Simulation summary

bare GaAs(110), surface As atom (bonded to 3 Ga, and to Al of the adsorbate; 0.2 Å below the adsorbate-free surface's top heavy atom) beside intact adsorbed AlMe2Cl, coverage 0.74 per nm² by HSE06 ΔSCF on r2SCAN+rVV10 geometries (remark: its lab check passed, but had no case like this) -> As 3d5/2 relative binding energy (substrate line set to zero) 0.20 eV